Simulation summary

At the r²SCAN+SOC level, HgIn₄Sb₄Se (R3m) (keeping the HgIn₄As₄Se lattice) shows a calculated electronic band gap of 0.00 eV. At the GGA-PBEsol level, ScY₂LuO₆ (P3m1) shows a volume per atom of 12.5 Å³ per atom.